[hybrid DFT (HSE06)] Ge dangling bond back-bonded to three O atoms near the GeO2/Ge(001) interface, a-GeO2 side of interface 2, d = 3.6 Å (remark: one site in one model; not converged with the cell's size; this method missed its lab check): transition level above valence band of Ge (+1/0) = 0.04 eV, transition level below conduction band of Ge (+1/0) = 0.63 eV, transition level above valence band of amorphous GeO2 (+1/0) = 3.31 eV, transition level below conduction band of amorphous GeO2 (+1/0) = 1.87 eV